formula; space group; theory; atomic volume [Å³/atom]
MgMnO4H2; Fdd2, no. 43; DFT (PBE); 8
Mn3OC2N4; R3m, no. 160; r2SCAN meta-GGA; 12